Calculated properties

formula; symmetry; functional; remark; mean atomic volume [Å3/atom]
TiCo₄Au; F-43m; r²SCAN+rVV10; doubtful; 13